{"compound": "D019 YMg3", "space_group": "P63/mmc, #194", "method": "r2SCAN", "Bader volume averaged over Y sites [Å³]": 23.1, "Bader volume averaged over Mg sites [Å³]": 25.7}